Simulation summary

reaction Ru(CH2CHCHCH2)(PhEt)* → Ru(cyclo[C(CH2CH2)CHCHCHCHCH])(CH2CHCHCH2)* + H* on Ru(10-15) precovered with 1.2 PhEt per nm², 1.69 nm² cell, PhEt: ethylbenzene | r2SCAN+rVV10//rev-vdW-DF2 (remark: the same calculation in rev-vdW-DF2 missed its lab check on clean surfaces' barriers; the barrier may be too high, as the path starts above the reactants' lowest state; it binds differently on the clean surface) | ΔE_a,app (covered − clean), with gas-phase reference states: -0.17 eV
H abstraction from H2O2* forming OOH* and H* on Mo(110) functionalized with 2.3 acac per nm², 1.75 nm² cell, acac: acetylacetonate | rev-vdW-DF2 (remark: this method missed its lab check on clean surfaces' barriers; the layer has a lower arrangement that the search missed; only an estimate, as no saddle converged; a reactant or product has no intact minimum; the clean surface's cell may differ in width; the clean surface's value is doubtful) | ΔE_a,app (covered − clean), with gas-phase reference states: 0.45 eV
H2O2* → 2 OH* on Cl-precovered Ir(111) (7.8 Cl/nm²), 1.03 nm² cell | r2SCAN+rVV10//rev-vdW-DF2 (remark: the same calculation in rev-vdW-DF2 missed its lab check on clean surfaces' barriers; the saddle has no imaginary mode on a rigid slab; the layer rearranges into a higher form than its reference, and a lower one may exist; the search may have missed a lower arrangement of the layer; the saddle is mainly another motion than the bond's breaking) | ΔE_a,app (covered − clean), with gas-phase reference states: 0.15 eV
the reaction Rh(MeCp)* → Rh(cyclo[C(CH2)CHCHCHCH])* + H* on Rh(211) precovered with 5.6 O per nm², 1.07 nm² cell | rev-vdW-DF2 (remark: this method missed its lab check on clean surfaces' barriers; the search may have missed a lower arrangement of the layer; it binds differently on the clean surface) | ΔE_a,app (covered − clean), with gas-phase reference states: 0.87 eV
decomposition of Si3H8* to SiH3SiH2* + SiH3* on acac-covered Ni/Si-terminated NiSi(111) at 1.9 acac/nm², 1.54 nm² cell, acac: acetylacetonate | rev-vdW-DF2 (remark: this method missed its lab check on clean surfaces' barriers; the surface itself rearranges; only an estimate, as no saddle converged; the clean surface's cell may differ in width) | ΔE_a,app (covered − clean), with gas-phase reference states: 0.27 eV
reaction Ru(Me-amd)2(CO)2* → Ru(CH3NC(CH3)NCH2)(Me-amd)(CO)2* + H* on Al-terminated RuAl(100) precovered with 1.9 CH3CH(CH2)CH3 per nm², 1.61 nm² cell, Me-amd: N,N'-dimethylacetamidinate | r2SCAN+rVV10//rev-vdW-DF2 (remark: the same calculation in rev-vdW-DF2 missed its lab check on clean surfaces' barriers; it binds differently on the clean surface) | ΔE_a,app (covered − clean), with gas-phase reference states: -0.82 eV
SiHCl3* → SiCl3* + H* on Si-terminated C54-TiSi2(111) with 8.8 Br/nm² preadsorbed, 1.36 nm² cell | RPBE//rev-vdW-DF2 (remark: the layer has a lower arrangement that the search missed; the surface itself rearranges; the search may have missed a lower arrangement of the layer; may include a further rebuilding of the surface; the layer is metastable; the clean surface's value is doubtful) | ΔE_a,app (covered − clean), with gas-phase reference states: 1.96 eV
the reaction Cu(acac)2* → Cu(CH3C(O)CHC(CH2)O)(acac)* + H* on Al-terminated θ-CuAl2(001) precovered with 16.4 H per nm², 1.83 nm² cell, acac: acetylacetonate | optB88-vdW//rev-vdW-DF2 (remark: the same calculation in rev-vdW-DF2 missed its lab check on clean surfaces' barriers; the barrier may be too high, as the path starts above the reactants' lowest state; the surface itself rearranges; the layer rearranges into a higher form than its reference, and a lower one may exist; may include a further rebuilding of the surface; the clean surface was searched harder than the layer; it binds differently on the clean surface) | ΔE_a,app (covered − clean), with gas-phase reference states: 1.09 eV